First-principles data

| Formula | Case | Method | WF [eV] |
|---|---|---|---|
| Ni5Ti | (010)-cut slab, thickness ~10 Å, Au replacing the outermost Ni atoms | optB86b-vdW | 5.5 |